Formula, Space group, System, Functional, Remark, Energy relative to the P3m1 ordering with 24% unlike pairs [meV per atom]
Bi2Ti3ScP2, #187, "P3m1 site ordering, fraction of unlike pairs = 28%", rMS-RPBEl, doubtful: it includes the strain energy of another functional's geometry, -0.164